Computed values

Na2NBr (space group P-6m2), C_{N}, sublattice concentration 1/8 by LDA (remark: doubtful: it includes the strain energy of another functional's geometry) -> substitution energy 0.92 eV
zinc-blende AlP (space group F-43m), (110) face, 15.5 Å thick film by PBE -> surface energy 0.90 J/m2
CdAl2Se4 (space group Fd-3m), As_{Se}, 3.12% As substitution by PBEsol -> net spin moment of the cell 0.978 μB, largest spin moment on one atom 0.145 μB
Li4Cl3Br (space group C2/m), (010) face, 9.1 Å thick film by LDA -> ionization energy 6.60 eV